At the r2SCAN level, SrCaZnSi3 (Fmmm) shows a quadrupole coupling size (Ca) of 0.699 MHz, a highest NQR line (Ca) of 0.150 MHz, a field gradient Vzz (Zn) of 3.93 ×10²¹ V/m², a field gradient's asymmetry (Zn) of 0.32, a quadrupole coupling size (Zn) of 11.6 MHz and a highest NQR line (Zn) of 3.41 MHz.
At the r2SCAN level, K2MgZnF6 (P4/mmm, #123) shows a quadrupole coupling size (Mg) of 0.813 MHz, a highest NQR line (Mg) of 0.244 MHz, a field gradient Vzz (Zn) of -0.40 ×10²¹ V/m², a field gradient's asymmetry (Zn) of 0.00, a quadrupole coupling size (Zn) of 1.18 MHz and a highest NQR line (Zn) of 0.355 MHz.
At the r2SCAN+rVV10 level, LiGa4I5 (I4, #79) shows a quadrupole coupling size (Ga) of 1.80 MHz and a highest NQR line (Ga) of 0.908 MHz.
At the r2SCAN level, Ca2Ir5B4 (Fmmm, #69) shows a quadrupole coupling size (B) of 0.929 MHz and a highest NQR line (B) of 0.506 MHz.
According to r2SCAN, VAlGe (Fdd2, #43) has a quadrupole coupling size (Al) of 8.03 MHz, a highest NQR line (Al) of 2.40 MHz, a field gradient Vzz (Ge) of -7.71 ×10²¹ V/m², a field gradient's asymmetry (Ge) of 0.03, a quadrupole coupling size (Ge) of 36.5 MHz and a highest NQR line (Ge) of 6.09 MHz.
At the r2SCAN level, NbMnPd2 (P4/mmm, #123) shows a quadrupole coupling size (Mn) of 1.43 MHz, a highest NQR line (Mn) of 0.429 MHz, a field gradient Vzz (Pd) of -3.71 ×10²¹ V/m², a field gradient's asymmetry (Pd) of 0.20, a quadrupole coupling size (Pd) of 59.2 MHz and a highest NQR line (Pd) of 17.6 MHz.
At the r2SCAN+rVV10 level, RbGdCuTe3 (Cmcm, #63) shows a quadrupole coupling size (Gd) of 93.5 MHz, a highest NQR line (Gd) of 48.1 MHz, a field gradient Vzz (Cu) of -1.53 ×10²¹ V/m², a field gradient's asymmetry (Cu) of 0.21, a quadrupole coupling size (Cu) of 8.14 MHz and a highest NQR line (Cu) of 4.10 MHz.
According to r2SCAN, CrIr2Zn2 (I4/mmm) has a quadrupole coupling size (Zn) of 1.50 MHz and a highest NQR line (Zn) of 0.447 MHz.
According to r2SCAN, Mg3Zn2In2 (C2/m, #12) has a quadrupole coupling size (In) of 132 MHz and a highest NQR line (In) of 22.0 MHz.
According to r2SCAN, Sr2Ir3PdSi4 (P-4m2) has a quadrupole coupling size (Pd) of 132 MHz and a highest NQR line (Pd) of 39.6 MHz.
At the r2SCAN+rVV10 level, ZnH2Cl2 (P42/mmc) shows a quadrupole coupling size (H) of 0.223 MHz, a highest NQR line (H) of 0.168 MHz, a field gradient Vzz (Cl) of -12.4 ×10²¹ V/m², a field gradient's asymmetry (Cl) of 0.78, a quadrupole coupling size (Cl) of 24.4 MHz and a highest NQR line (Cl) of 13.4 MHz.
According to r2SCAN, Cu4NiS4 (I-42m, #121) has a quadrupole coupling size (S) of 7.55 MHz and a highest NQR line (S) of 3.79 MHz.
At the r2SCAN+U level, CaCrF6 (Fm-3m, #225) shows a quadrupole coupling size (Cr) of 39.2 MHz, a highest NQR line (Cr) of 19.6 MHz, a field gradient Vzz (F) of 10.9 ×10²¹ V/m² and a field gradient's asymmetry (F) of 0.36.
At the r2SCAN+rVV10 level, Ca3GeCl8 (R-3m) shows a quadrupole coupling size (Ge) of 7.44 MHz and a highest NQR line (Ge) of 1.24 MHz.
According to r2SCAN, LaMgPd2Zn2 (P-3m1, #164) has a quadrupole coupling size (Mg) of 4.57 MHz, a highest NQR line (Mg) of 1.37 MHz, a field gradient Vzz (Pd) of 6.84 ×10²¹ V/m², a field gradient's asymmetry (Pd) of 0.00, a quadrupole coupling size (Pd) of 109 MHz and a highest NQR line (Pd) of 32.7 MHz.
At the r2SCAN level, VPd9Al2 (P4/mmm) shows a quadrupole coupling size (Al) of 0.168 MHz and a highest NQR line (Al) of 0.050 MHz.
According to r2SCAN, AgMoSbO6 (P-31c) has a quadrupole coupling size (O) of 2.95 MHz and a highest NQR line (O) of 0.786 MHz.
At the r2SCAN level, SrMnZr2N4 (Cmcm, #63) shows a quadrupole coupling size (Mn) of 18.8 MHz, a highest NQR line (Mn) of 5.01 MHz, a field gradient Vzz (Zr) of 2.80 ×10²¹ V/m², a field gradient's asymmetry (Zr) of 0.37, a quadrupole coupling size (Zr) of 11.9 MHz and a highest NQR line (Zr) of 3.48 MHz.
According to r2SCAN+rVV10, Rb2CuVS4 (Fddd, #70) has a quadrupole coupling size (Cu) of 8.31 MHz, a highest NQR line (Cu) of 4.30 MHz, a field gradient Vzz (V) of 1.09 ×10²¹ V/m², a field gradient's asymmetry (V) of 0.88, a quadrupole coupling size (V) of 1.37 MHz and a highest NQR line (V) of 0.270 MHz.
At the r2SCAN level, Na3LiBi2O6 (C2/m) shows a quadrupole coupling size (Bi) of 67.5 MHz and a highest NQR line (Bi) of 11.2 MHz.
At the r2SCAN level, SrMgPt2Zn (I-4m2, #119) shows a quadrupole coupling size (Mg) of 1.55 MHz, a highest NQR line (Mg) of 0.466 MHz, a field gradient Vzz (Zn) of 1.14 ×10²¹ V/m², a field gradient's asymmetry (Zn) of 0.00, a quadrupole coupling size (Zn) of 3.36 MHz and a highest NQR line (Zn) of 1.01 MHz.
At the r2SCAN level, MnCu4Zn (C2/m, #12) shows a quadrupole coupling size (Zn) of 2.65 MHz and a highest NQR line (Zn) of 0.764 MHz.
According to r2SCAN, Mg2Ga6Al (Amm2, #38) has a quadrupole coupling size (Al) of 2.05 MHz and a highest NQR line (Al) of 0.605 MHz.
According to r2SCAN, CaCuZn11 (C2/m) has a quadrupole coupling size (Cu) of 2.34 MHz and a highest NQR line (Cu) of 1.22 MHz.